First-principles data

Q: What does PBE, for the best-conducting or the mean polarisation give for Mg2Cu3Zn in R-3m (wavelength: 633, thickness: 10)?
A: The Epl of the lowest plasmon mode (best-conducting or average polarization) is 11.58 eV.

Task: estimate the r2SCAN+rVV10 result for rhombohedral rubidium germanium iodide in R3m.
Answer: maximum thickness-shear electromechanical coupling coefficient k² 18.2 %